First-principles data

Formula & Space group & Theory & E$_{f}$ [eV/atom] \\
\hline
IrTi & P4/mmm & r²SCAN & -0.93 \\